Calculated properties

We ran r2SCAN on r2SCAN+rVV10 geometries on a Ta atom (in C12H29N3Ta; bonded to 3 N, and to N of the surface) of the adsorbed product of the step N-H* + Ta(NtBu)(NEt2)3 → N-Ta(NtBu)(NEt2)2* + HNEt2 on NH2/NH-terminated β-Si3N4(0001) with 6.0 NH2 nm⁻² and 6.0 NH nm⁻² (coverage 0.67 per nm²) (remark: the product may have lower forms) and found that its Bader charge on Ta in the ground state is 2.44 e, its Bader charge on core-ionised Ta, counting the hole's positive charge is 2.20 e and its gain in QTAIM electron population of the adsorbate due to the core hole (exaggerates the charge transfer) is 0.31. When the etch step (*Ge)(*GeH)GeF2 + H2O(g) → (*Ge)GeF2(OH) + *GeH2 (H2O breaking the Ge-Ge chain bond; once the site has reacted with 1 HF) on H-covered Ge(110) with one adatom bound to each topmost Ge (1.36 nm² cell) is calculated with rev-vdW-DF2//r2SCAN+rVV10 (remark: r2SCAN+rVV10 missed its lab check on barriers), the energy barrier from the adsorbed reactants to the transition state is 1.44 eV, the saddle-point energy relative to the separated-reactant asymptote is 1.16 eV and the backward activation energy E_a,b is 0.73 eV. When Mn at an interstitial site (Mn_i) in A-La2O3 is calculated with r2SCAN with HSE06 band edges (remark: a lower state may be missing; a further charge may be stable; the carriers may be the host's own; a charge may not be stable), the q_max (stable charge states) is 5 e. When the recoil ejection of Hf from the surface of hydroxylated monoclinic HfO2(-111) (2.3 terminal and 2.3 bridging OH per nm²) with OH replaced by F at 3.1 per nm² (kick along the outward normal to the Hf atom, which has 6 Hf-O and 1 Hf-F bonds to the surface and lies 2.01 Å below the highest atom, 1.31 nm² cell at 0 K, one trajectory after a recoil of 24.01 eV, the departing fragment being the kicked atoms with any ligands that hung on them, less any that have broken away) is calculated with r2SCAN molecular dynamics, the peak restoring force F_max on the ejecting fragment is 8.37 eV/Å and the height gained by the departing fragment at the maximum pull-back force is 2.00 Å.